{"formula": "KMoO3", "sg": "Pm-3m", "case": "bands: r2scan, kelvin: 600", "xc": "r2SCAN+DMFT on the frontier bands at 600 K, paramagnetic", "paramagnetic DMFT energy gap in a low-energy model of the frontier bands [eV]": 0.0, "m*/m_band (DMFT on the frontier bands)": 1.3}